Computed values

Crystal	Symmetry	System	Theory	Remark	Result
beta-gallium sesquioxide	C2/m, No. 12	H_i–V_O, 3-fold Ga-coordinated O site, mean distance 1.91 Å, total magnetic moment 1 μB for q = +2 and 0 μB for q = +1, metastable configuration for q = +1	DFT-r2SCAN	one charge is never the lowest (negative U); the pair isn't bound at some charges	mass-weighted displacement ΔQ between the charge states (+2/+1) 3.64 amu^½ Å; largest displacement of an atom between the charge states (+2/+1) 0.31 Å
monoclinic HfO2	P21/c	Tc incorporated on the Hf sublattice, total magnetization (μB): 0 for q = +3, 1 for q = +2	DD-r²SCAN	-	mass-weighted displacement ΔQ between the charge states (+3/+2) 2.24 amu^½ Å; largest displacement of an atom between the charge states (+3/+2) 0.15 Å